Calculated properties

r2SCAN+rVV10 predicts that monoclinic protactinium pentachloride (PaCl5) in C2/c, monoclinic has a hydrostatic pressure coefficient of the energy gap of -65.4 meV/GPa, a calculated dE_g/d ln V of 0.69 eV, a calculated direct-gap volume deformation potential aV of 0.44 eV and a B of 10.5 GPa.